First-principles data

## bare α-Al2O3(0001), surface Al atom (bonded to 5 O; 1.5 Å below the adsorbate-free surface's top heavy atom) beside intact adsorbed SiHCl3, coverage 0.73 per nm²
r²SCAN ΔSCF on r²SCAN+rVV10 geometries results
remark: its lab check passed, but had no case like this; its calibration, in a metal, may not carry over; at best metastable, as a reacted form is lower; a bond of the surface opens
binding energy E_b of the aluminum 2p3/2 level with respect to the vacuum level of the surface without adsorbates (calibrated to one measured line): 78.91 eV

## pristine Al(111), surface Al atom (bonded to 9 Al, and to Zn of the adsorbate; 0.1 Å above the adsorbate-free surface's top heavy atom; one of 3 alike) beside reacted ZnEt2 (split into C2H5Zn (on Al) and C2H5 (on Al)), adsorbed at an areal density of 0.91/nm²
RPBE ΔSCF on r²SCAN+rVV10 geometries results
remark: its lab check passed, but had no case like this; other products may be lower
BE(Al 2p3/2) relative to the Fermi edge with single-line experimental calibration: 72.54 eV
ΔBE(Al 2p3/2) vs. the substrate peak: -0.10 eV

## OH-terminated α-cristobalite SiO2(101) bearing 4.9 single Si–OH groups per square nanometer, Al atom (bonded to 3 O, and to O of the surface) of intact adsorbed Al(OiPr)3, adsorbed at an areal density of 0.61/nm²
HSE06 ΔSCF on r²SCAN+rVV10 geometries results
remark: its lab check passed, but had no case like this; its calibration, in a metal, may not carry over
binding energy E_b of the aluminum 2p3/2 level with respect to the vacuum level of the surface without adsorbates (calibrated to one measured line): 79.46 eV

## Cl/Si(100)-(2×1) (1 ML, one Cl per dimer atom), Al atom (in C4H10Al; bonded to 2 C, and to Cl of the surface) of reacted AlEt3 (split into C4H10AlCl (with Cl from the slab, with no bond to the surface) and C2H5 (on Si)), adsorbed at an areal density of 0.85/nm²
PBEsol ΔSCF on r²SCAN+rVV10 geometries results
remark: its lab check passed, but had no case like this; its calibration, in a metal, may not carry over; other products may be lower
binding energy E_b of the aluminum 2p3/2 level with respect to the vacuum level of the surface without adsorbates (calibrated to one measured line): 78.65 eV